First-principles data

1. m-ZrO2 (001) slab in vacuum (P21/c, 4 cation layers), pristine surface: r²SCAN+rVV10 (remark: not checked against measurements) average Bader charge per cation in cation layer 1 from each surface, both sides averaged 2.60 e, average Bader charge per cation in cation layer 2 from each surface, both sides averaged 2.67 e